Computed values

## TiTaRh2 (P4/mmm)
r2SCAN results
absorption of a small sphere in water (400 to 700 nm): 11 μm²/μm³
absorption of a small sphere in water (700 to 1350 nm): 3.7 μm²/μm³

## Y2Pd4ZnGa3 (#115)
r2SCAN results
absorption of a small sphere in water (400 to 700 nm): 30 μm²/μm³
absorption of a small sphere in water (700 to 1350 nm): 4.1 μm²/μm³

## Sc2Sb (#129)
r2SCAN results
absorption of a small sphere in water (400 to 700 nm): 14 μm²/μm³
absorption of a small sphere in water (700 to 1350 nm): 7.3 μm²/μm³

## La2Pt3Si5 (Ibam)
r2SCAN results
absorption of a small sphere in water (400 to 700 nm): 13 μm²/μm³
absorption of a small sphere in water (700 to 1350 nm): 6.1 μm²/μm³

## Pb6S5 (#12)
r²SCAN+rVV10 results
absorption of a small sphere in water (400 to 700 nm): 8.1 μm²/μm³
absorption of a small sphere in water (700 to 1350 nm): 6.4 μm²/μm³

## LaNi3Cu2 (#65)
r2SCAN results
absorption of a small sphere in water (400 to 700 nm): 18 μm²/μm³
absorption of a small sphere in water (700 to 1350 nm): 3.8 μm²/μm³

## La2MgCu3Zn4 (#115)
r2SCAN results
absorption of a small sphere in water (400 to 700 nm): 25 μm²/μm³
absorption of a small sphere in water (700 to 1350 nm): 4.4 μm²/μm³

## NbAu2 (P6/mmm)
r2SCAN results
absorption of a small sphere in water (400 to 700 nm): 13 μm²/μm³
absorption of a small sphere in water (700 to 1350 nm): 2.7 μm²/μm³

## YPdZnSi2 (#119)
r2SCAN results
absorption of a small sphere in water (400 to 700 nm): 14 μm²/μm³
absorption of a small sphere in water (700 to 1350 nm): 5.6 μm²/μm³

## ScNiZn2 (F-43m)
r2SCAN results
absorption of a small sphere in water (400 to 700 nm): 23 μm²/μm³
absorption of a small sphere in water (700 to 1350 nm): 5.4 μm²/μm³

## Zn3Ga2Al3 (Cmcm)
r2SCAN results
absorption of a small sphere in water (400 to 700 nm): 4.5 μm²/μm³
absorption of a small sphere in water (700 to 1350 nm): 1.5 μm²/μm³

## BaAg2SnSb2 (#164)
r²SCAN+rVV10 results
absorption of a small sphere in water (400 to 700 nm): 12 μm²/μm³
absorption of a small sphere in water (700 to 1350 nm): 2.5 μm²/μm³

## LaAu4Zn2 (#139)
r2SCAN results
absorption of a small sphere in water (400 to 700 nm): 17 μm²/μm³
absorption of a small sphere in water (700 to 1350 nm): 5.5 μm²/μm³

## Rh3Zn (#12)
r2SCAN results
absorption of a small sphere in water (400 to 700 nm): 9.7 μm²/μm³
absorption of a small sphere in water (700 to 1350 nm): 2.3 μm²/μm³

## MoPd2Ge3 (#26)
r2SCAN results
absorption of a small sphere in water (400 to 700 nm): 10 μm²/μm³
absorption of a small sphere in water (700 to 1350 nm): 4.2 μm²/μm³

## Sr2PdZnAl6 (#148)
r2SCAN results
absorption of a small sphere in water (400 to 700 nm): 13 μm²/μm³
absorption of a small sphere in water (700 to 1350 nm): 4.1 μm²/μm³